| formula | space group | case | method | remark | ⁶⁷Zn principal hyperfine coupling constant (smallest in magnitude) [MHz] | intermediate-magnitude principal value of the ⁶⁷Zn hyperfine tensor [MHz] | ⁶⁷Zn A-tensor principal value (largest by magnitude) [MHz] |
|---|---|---|---|---|---|---|---|
| wurtzite GaN | P6₃mc, hexagonal | (Zn_Ga–F_N) defect complex, charge 0, spin 1/2, about C1 symmetry, nucleus: Zn with 3 N at 1.96 to 1.98 Å and 1 F at 2.20 Å, part of the defect, 3.43 Å from the atom with the most spin | HSE06 | this charge is never the stable one; the isotropic part lacks core polarization | 1.07 | 1.25 | 5.16 |
| wurtzite AlN | P6₃mc, hexagonal | (Zn_Al–Y_Al) defect complex, charge 0, spin 1/2, about Cs symmetry, nucleus: Zn with 4 N at 1.97 to 2.07 Å, part of the defect, 2.07 Å from the atom with the most spin | HSE06 | the isotropic part lacks core polarization | -25.3 | -37.5 | -42.8 |